Computed values

| formula | space group | case | theory | remark | result |
|---|---|---|---|---|---|
| additional beryllium atom in the amorphous Ti42Si8N50 matrix | - | optimized from starting points in the largest free-volume pockets, avg. over sites | r²SCAN | a learned potential made the glass | magnetic moment of Be (at the easiest hop's saddle) 0 μB; distance from Be to its nearest atom (at the easiest hop's saddle) 1.61 Å |
| the reaction TiCpCl3* → TiCpCl2* + Cl* on Si-terminated C54-TiSi2(111) precovered with 7.3 CH3 per nm² | - | 1.36 nm² cell | optB88-vdW//rev-vdW-DF2 | the same calculation in rev-vdW-DF2 missed its lab check on clean surfaces' barriers; the barrier may be too high, as the path starts above the reactants' lowest state; the surface itself rearranges; counts from the reactant's rearranged layer; the top may be too high, as its layer is in a higher form than the reactant's; may include a further rebuilding of the surface | energy of the transition state relative to the gas-phase reactant 0.38 eV |
| wurtzite GaN | P63mc | Sb on Ga's site, charge +1, 1 unpaired electron, no free-carrier scattering, 1e20 defects/cm³, averaged over directions | PBEsol (partly with r²SCAN force constants) + T-matrix and Boltzmann transport | the same calculation in r2SCAN missed its lab check on dopants that give free carriers; the defect's scattering is probably a little low; leaves out scattering by the defect's spin or reorientation | lattice thermal conductivity at 300 K (free paths limited by boundaries to 20 nm) 15.7 W/(m K); lattice thermal conductivity at 300 K (free paths limited by boundaries to 100 nm) 32.6 W/(m K); lattice thermal conductivity at 300 K (free paths limited by boundaries to 1000 nm) 52.3 W/(m K) |
| the gas-phase dissociative ionization e⁻ + PMe2(NHtBu) → PMe(NHtBu)⁺ + CH3 + 2 e⁻ | - | - | CCSD(T)//ωB97X-D3(BJ) | not checked against measurements | thermochemical threshold energy at 0 K 9.09 eV |
| bare m-ZrO2(-111) surface | - | C atom (bonded to 2 H, C and Ga, and to Zr of the surface) of intact adsorbed GaEt3, at a coverage of 0.75/nm² | r²SCAN+rVV10 | - | bond length C-H 1.10 Å; bond length C-C 1.53 Å; bond length C-Ga 2.06 Å; bond length C-Zr (to the surface) 2.86 Å; height above the adsorbate-free surface's top heavy atom 1.9 Å |
| bare Rh(111) surface | - | ordered monolayer of the phosphonic acid C6H7O3P (R-PO(OH)2 → RPO3* + H2, R = phenyl), grafting density 4.02 molecules/nm², 2 per simulation cell | r²SCAN+rVV10 on rev-vdW-DF2 geometries | not checked against measurements | reaction energy per molecule (from the uncoated surface and the gas, negative if favourable) -1.44 eV; work function of the uncoated surface 5.25 eV |
| a-In-Zn-O (cation ratio In:Zn = 2:1) | - | In atom (bonded to 5 O and 1 H; to 6 O without the defect; 2.13 Å from the defect) at an O vacancy holding one H (charge +1; as H on metal; the missing O was bonded to 3 In and 1 Zn; nearest metals In at 1.9 Å, In at 2.3 Å, In at 2.3 Å, Zn at 2.7 Å and In at 3.3 Å) | r²SCAN | not checked against measurements; a learned potential made the glass; without the cell's charged background, about 0.2 eV higher per unit of positive charge; with the core hole its sign may differ | initial-state In 1s binding-energy shift (relative to its element's mean in the defect-free film) 0.10 eV; initial-state In 1s binding-energy shift (relative to the same atom without the defect) 0.28 eV |
| CoSi2 | Fm-3m | cleavage through a sheet of O on Si sites in the (111) plane, fluorite-type structure, 2.05 O per nm² or 1 per 4 primitive cells of the plane, neutral cell, cut between atomic planes 1.53 Å apart, with Si outermost on both sides | r²SCAN | not checked against measurements; r2SCAN probably overstates the clean faces' magnetism | change in the relaxed work of separation per O atom (its segregation energy from the crystal to the new surface, negative if it embrittles) -1.69 eV; relative change in the relaxed work of separation (from the pure crystal's) -16.5 %; relaxed work of separation (both faces together) 2.81 J/m² |
| intermediate in the aqueous cleavage of the Ge-Ge bond of GeH2(GeH3)-GeH3 (a cluster model of germanium) by HF2⁻ | - | no further explicit waters, etchant at 1 mol/L, direct path with no adduct; at this point: with the bond broken and a new group on the center | ωB97M-V/SMD//B3LYP-D4 | - | Ge-Ge Wiberg bond order (bond to the leaving group) 0.05; intrinsic atomic orbital charge on the central Ge 0.71 e; intrinsic atomic orbital charge on the leaving Ge -0.24 e; Ge-F Wiberg bond order (new bond) 0.54 |
| SrF2(111) | - | reaction Sr* + 2 F* + iPrOH(g) → Sr vacancy + SrF(OiPr)(g) + HF(g) at a top Sr atom (originally bonded to 7 F), 1.29 nm² cell | RPBE//r²SCAN+rVV10 | r2SCAN+rVV10 missed its lab check on which materials etch | overall reaction energy per atom removed 5.78 eV |
| purple plague | No. 225 | Cu_Au | r²SCAN | not checked against measurements | solution energy (against bulk Cu and bulk Au) 0.91 eV |
| ordered Ga0.25Al0.75P | No. 215 | Nb_Ga, ordered alloy | r²SCAN with HSE06 band edges | - | highest stable charge 2 e; lowest stable charge 0.00 e |
| 4H-SiC | P63mc | Si on C's site next to interstitial O, 4H polytype, charge +1, spin 1/2, on the quasi-cubic site of C, about C1 symmetry, nucleus: Si with 1 O at 1.63 Å and 3 Si at 2.12 to 2.28 Å, part of the defect and with the most spin | DD-PBE0 on HSE06 geometries | this charge is never the stable one | net spin on the atom (in its Voronoi cell) 0.327 electrons |
| bulk SnF4 | I4/mmm | etch reaction SnF4(s) + 2 H2O(g) → SnF2(OH)2(g) + 2 HF(g) | r²SCAN+rVV10 | - | overall reaction energy per atom removed 2.60 eV |
| InAl3As4 | P-43m | B on As's site, an ordered alloy | r²SCAN | - | Bader charge of the B atom (defect charge -1) -2.26 e; Bader charge of the B atom (defect charge -2) -2.44 e |
| aqueous cleavage of the Si-O bond of Si(CH3)2-O in the ring Si(CH3)2O(SiH2O) (a cluster model of a low-k organosilicate) by water (helped by H3PO4) | - | 3 added explicit waters, c(etchant) = 1 mol/L, along the associative path | ωB97M-V/SMD//B3LYP-D4 | this method missed its lab check; in ωB97M-V/SMD it lies below a neighboring minimum, so is no barrier from that side | Gibbs energy of the first transition state relative to the separated reactants (Si-O forms, 25 °C) 34.8 kJ/mol |
| a-InGaZnO (In:Ga:Zn = 5:1:6) | - | O atom (neighbours In at 2.08 Å (which has 5 O), In at 2.17 Å (5 O), In at 2.18 Å (5 O), In at 2.32 Å (6 O)), quenched structure 6, no defects | r²SCAN ΔSCF | not checked against measurements; a learned potential made the glass | core-level O 1s binding-energy shift (relative to its element's mean in the defect-free film) 0.25 eV |
| clean p(2×2)-reconstructed Si0.5Ge0.5(100) surface with asymmetric dimers | - | C atom (bonded to 3 H and Al; one of 2 alike) of intact adsorbed AlMe2Cl, at a coverage of 0.82/nm² | r²SCAN on r²SCAN+rVV10 geometries | one random arrangement of the alloy; at best metastable, as a reacted form is lower | Bader charge of C (ground state) -0.67 e; Bader charge of C (with the core hole, counting its charge) -1.36 e; adsorbate's gain of Bader electrons with the core hole (which overstates the charge transfer) 0.20; range of the initial-state C 1s shifts over the like atoms (highest less lowest) 0.15 eV |
| tungsten substituting for aluminum at the Σ9 (221)[1-10] symmetric tilt grain boundary in CsCl-type NiAl | - | A = 0.74 nm² per solute | r²SCAN | not checked against measurements | segregation energy from a substitutional site in bulk NiAl (negative if bound) (most stable site) -0.78 eV |
| gaseous Ir(CH3O)3F3 | - | - | r²SCAN-D4//ωB97X-D3(BJ) | the doublet is spin-contaminated, so the true gap may be twice this; strong spin-orbit coupling is left out | energy of the doublet relative to the quartet 19.7 kJ/mol |
| gaseous BBr(OH)2 | - | - | ωB97X-D3(BJ) | - | dipole moment 0.91 D |
| substitutional Mo on an Al site near the amorphous Al2O3/amorphous InGaZnO4 interface | - | distance to interface 2 = 0.6 Å, in a-Al2O3, O coordination number 4 | r²SCAN | one site in one model; includes a wider rearrangement of the stack; not converged with the cell's size; an unsure charge correction; the same calculation in HSE06 missed its lab check | effective correlation energy U (charge +2) 0.37 eV |
| a-Ga-Zn-O (cation ratio Ga:Zn = 2:1) | - | O atom (of a hydroxyl; neighbours Ga at 1.88 Å (which has 4 O), Ga at 1.88 Å (4 O); H at 1.015 Å; 1.01 Å from the defect) at interstitial H (charge +1; as a hydroxyl; nearest metals Ga at 2.4 Å, Ga at 2.6 Å, Zn at 2.6 Å, Ga at 2.6 Å and Zn at 3.2 Å) | LAK with a full core hole on r²SCAN geometries | such values missed their lab check; a learned potential made the glass | shift of the onset of the O K-edge absorption (relative to the same atom without the defect) 1.64 eV; shift of the centroid of the O K-edge absorption (relative to the same atom without the defect) 1.27 eV |
| beta-Ga2O3 | C2/m | Li on Ga's site next to interstitial H, charge +1, spin 1, on the Ga site with 4 O at a mean 1.84 Å, about Cs symmetry, nucleus: Ga with 4 O at 1.83 to 1.86 Å, 3.26 Å from the atom with the most spin, mean of 2 alike | HSE06 | the isotropic part lacks core polarization | isotropic ⁶⁹Ga hyperfine coupling a -9.81 MHz; axial ⁶⁹Ga hyperfine coupling b (A∥ = a + 2b) 0.28 MHz |
| c-indium oxide | - | Os_In, In site, CN = 6 (O), d_avg = 2.19 Å, M = 2 μB (q = +3), 3 μB (q = +2), metastable at q = +2 | r²SCAN | such barriers missed their lab check, and real ones can be far lower | Marcus capture barrier (electron capture at charge +3) 0.03 eV |
| the third transition state in the aqueous cleavage of the Si-O bond of SiF-O at a corner of the prism Si6O9, on the edge between its two triangles, whose other corners bear H (a cluster model of SiO2) by H3PO4 | - | 3 further explicit waters, etchant at 1 mol/L, associative path; at this point: H transfer | B3LYP-D4/C-PCM | - | Si-O distance (bond to the leaving group) 1.882 Å; magnitude of the imaginary frequency 352 cm-1 |
| interstitial O near the interface of orthorhombic Hf0.5Zr0.5O2(100) on amorphous SiO2 | - | 1.6 Å into the orthorhombic Hf0.5Zr0.5O2 from interface 2, bonded to 2 Hf + 1 O + 1 Zr at charge +2, bonded to 1 Hf + 2 Zr at charge -2 | HSE06 | one site in one model; this method missed its lab check | vertical level above valence band of orthorhombic Hf0.5Zr0.5O2 (charge +1 to 0) 2.63 eV; relaxation energy after the vertical transition (charge +1 to 0) 1.60 eV; vertical level above valence band of orthorhombic Hf0.5Zr0.5O2 (charge 0 to +1) 0.01 eV; relaxation energy after the vertical transition (charge 0 to +1) 1.02 eV; mass-weighted displacement ΔQ between the charge states (+1/0) 4.1 amu^½ Å |
| aqueous cleavage of the Si-O bond of Si(OSi(OH)3)(OH)2-OSi(OH)3 (a cluster model of SiO2) by water (helped by H3PO4) | - | extra explicit waters: 3, etchant: 1 M, mechanism: associative, path: alternative to the lowest found | r²SCAN-D4/SMD//B3LYP-D4 | this method missed its lab check | Gibbs energy barrier at 25 °C (largest rise from the reactants or any minimum reached first) 74.7 kJ/mol |
| aluminum nitride | - | Si_Al-C_N, charge +1, spin 1/2, about Cs symmetry, nucleus: Al with 4 N at 1.88 to 1.94 Å, 2.95 Å from the atom with the most spin | DD-PBE0 on HSE06 geometries | - | net spin on the atom (in its Voronoi cell) 0.000 electrons |
| Ge(111), with one F on each top Ge atom | - | etch step (*Ge)2GeF2 + H2O(g) → (*Ge)GeF2(OH) + *GeH (H2O breaking the Ge-Ge back bond; once the site has reacted with 1 F2), 1.25 nm² cell | HSE06-D3(BJ)//r²SCAN+rVV10 | an adsorbed atom starts beneath the surface; its k-points omit Γ, so the gap may be too wide | calculated gap of the thin slab with its surface states (before the step) 1.84 eV; highest occupied level of the slab (before the step, relative to vacuum) -7.89 eV; lowest unoccupied level of the slab (before the step, relative to vacuum) -6.05 eV; calculated gap of the thin slab with its surface states (at the transition state) 1.80 eV; calculated gap of the thin slab with its surface states (with the products adsorbed) 1.84 eV |
| a-InGaZnO (In:Ga:Zn = 3:2:1) | - | O atom (bonded to 2 In and 1 Ga; 3.11 Å from the defect) at an O vacancy (charge 0; the missing O was bonded to 1 In, 1 Ga and 1 Zn; nearest metals Zn at 1.6 Å, Ga at 1.6 Å, In at 2.2 Å, Ga at 3.2 Å and Ga at 3.7 Å) | r²SCAN | such values missed their lab check; a learned potential made the glass | quadrupole coupling C_Q of ¹⁷O 4.33 MHz; field-gradient asymmetry η 0.49 |
| a free-standing (110) film of 6 cation layers cut from rutile (P42/mnm) TiO2 | - | 2×1 cell, bare, doped with 1 Zn for Ti and 1 O vacancy per 38 Å² cell, dopants in the second cation layer | one-shot HSE06 on r²SCAN+rVV10 orbitals and geometries | the same calculation in r2SCAN+rVV10 missed its lab check | segregation energy from the film's middle (negative if favorable) 0.280 eV per Zn |